{"formula": "Cd3 O2 Zn1 Zr8", "sg": "P1, No. 1", "xc": "r²SCAN+D3(BJ)-ATM", "remark": "doubtful: it includes the strain energy of another functional's geometry", "mixing enthalpy with respect to C2/m Zr4Zn2O and C2/m Zr4Cd2O [meV per atom]": 15.12}